Calculated properties

ordered Ge₁.₅Si₁.₅N₄ (space group #166), Si-site Sb (Sb_Si) (4-fold site), 1 out of 6 / PBE / lattice parameter a 5.797 Å / lattice parameter c 14.19 Å / avg. dopant–NN distance (4 neighbors) 2.018 Å / change in average atomic volume 5.425 %
zirconium pentatelluride (space group #63) / vdW-DF-cx (remark: doubtful: it includes the strain energy of another functional's geometry) / heat of formation -0.47 eV per atom
rock-salt vanadium(IV) carbide (space group #225), vanadium-site Zr (Zr_V), 1 out of 16 / LDA (remark: doubtful: it includes the strain energy of another functional's geometry) / ΔE_sub 0.38 eV
ordered SnSi₁.₅Ge₀.₅C₂ (space group #156), (112̄0) surface, 5.2 Å thick film / PBE / E_surf 1.11 J m-2
NaAlGe (space group P4/nmm), (100) surface, 8.3 Å film / PBEsol / E_surf 0.64 J m-2
ordered Si₂.₅Ge₀.₅C₂ (space group #8), Si-site P (P_Si) (site 3 of 5), 1 out of 15 / PBEsol / average DOS within approximately ±0.4 eV of the Fermi level 0.134 states/eV per atom
SrBaH4 (space group P4/mmm), (101) surface, 7.1 Å film / PBE / distance between the top and bottom atomic planes of the slab 5.138 Å / shortest nearest-neighbor distance 2.490 Å
tricopper silicide (space group #139) / PBEsol / lattice parameter a 3.588 Å / lattice parameter c 7.132 Å / mass per unit volume 7.910 g cm⁻³ / mean nearest-neighbour distance 2.529 Å / shortest nearest-neighbor distance 2.529 Å
Ta₃B₂ (space group #127), (100) surface, 6.2 Å thick film / r2SCAN / average DOS within approximately ±0.2 eV of the Fermi level 0.717 states/eV per atom
δ-Ni2Al3 (space group P-3m1) / MEAM (force field) / cell volume per atom 14.0 Å3/atom
NiZnAl4 (space group I422), (100) surface, 15.1 Å film / LDA / workfunction 4.47 eV
TaMoS3Se (space group P3m1), P substituting for S (site 1 of 3), 1 in 12 / r²SCAN+D3(BJ) / average DOS within approximately ±0.4 eV of the Fermi level 0.342 states/eV per atom
ZrTi₂N₃ (space group #164) / PBEsol / cell volume per atom 10.1 Å3/atom
Fe₅Co₂Pt₂Ni (space group #10) / MACE-MPA-0 (machine-learned potential) / incompressibility 186 GPa
ordered LiTa₀.₅Nb₀.₅O₃ (space group #146) / LDA (remark: doubtful: it includes the strain energy of another functional's geometry) / heat of formation -2.97 eV per atom
PtS2 (space group P-3m1), sheet, 2 layers / PBE+D3(BJ) / cleavage energy 0.61 J m-2
Ti3WAl8 (space group Amm2), neutral W-on-Ti antisite (site 1 of 3), 36-atom cell, from the pure elements / PBEsol / defect formation enthalpy ΔHf 1.40 eV
KFeSe2 (space group C2/c), (001) surface, 5.2 Å film / PET-OMat-S (machine-learned potential) (remark: not the ground state) / E_surf 0.36 J m-2
2H-aluminum monophosphide / PBE0 / theoretical widest gap in the density of states around EF 3.438 eV / theoretical HOMO-LUMO gap 3.438 eV [experimental value: AlP (phase not stated): band gap = 2.45 eV (approximate)]
4H-zinc monosulfide, S-site Se (Se_S) (site 2 of 2), 1 out of 16 / PW91 / theoretical widest gap in the density of states around EF 2.123 eV / theoretical HOMO-LUMO gap 2.123 eV [experimental value: undoped ZnS (4H, P63mc): band gap = 3.85 eV]
1T-PtSe2 (space group P-3m1), sheet, 1 layer / PBEsol / electron affinity (EA) 4.36 eV
wurtzite ZnSe (space group P63mc), (10-10) surface, 6.9 Å film / HSE06@PBE / VBM depth below vacuum 6.33 eV [experimental value: ZnSe (F-43m): ionisation energy = 6.7 eV (sum of band gap and electron affinity)]
alpha-germanium(II) selenide, isolated sheet, thickness of 2 layers / LDA / cleavage energy 0.43 J m-2
Zr₂AlC MAX phase, neutral Zr-on-Al antisite (Zr_Al), 32-atom supercell, elemental reference states / rev-vdW-DF2 (remark: doubtful: it includes the strain energy of another functional's geometry) / defect formation enthalpy ΔHf 1.00 eV
PtNiSi (space group #156), neutral missing Si atom (v_Si) (next to 3 Ni and 4 Pt), cell size N_atoms = 24 / r²SCAN+rVV10 / average DOS within approximately ±0.4 eV of the Fermi level 0.418 states/eV per atom
Sc3GaB5Al3N12 (space group P31m) / MACE-MPA-0 (machine-learned potential) / cell volume per atom 9.5 Å3/atom
FeB-type MnB (space group Pnma), (001) surface, 6.2 Å film / PBE / mean nearest-neighbour distance 1.927 Å / distance between the top and bottom atomic planes of the slab 4.976 Å / shortest nearest-neighbor distance 1.705 Å
ordered Hf₀.₂₅Zr₀.₇₅N (space group #44) / PBEsol / average DOS within approximately ±0.4 eV of the Fermi level 0.256 states/eV per atom
Sc6CdIn (space group P-6m2), Zr substituting for Sc (site 2 of 2), 1 in 18 / PBE (remark: doubtful: it includes the strain energy of another functional's geometry) / ΔE_sub 0.22 eV
wurtzite CdS (space group P63mc), (11-20) surface, 4.1 Å film / HSE06@PBE / theoretical energy gap 3.28 eV [experimental value: bulk CdS (wurtzite, P63mc): band gap = 2.5 eV]
Pb₂CGe (space group #160), (112̄0) surface, 9.9 Å thick film / r²SCAN+SOC (remark: doubtful: it includes the strain energy of another functional's geometry) / E_surf 0.85 J m-2
indium gallium zinc oxide (space group #160), (112̄0) surface, 6.7 Å thick film / HSE06+D3(BJ)-ATM / electron affinity (EA) 4.29 eV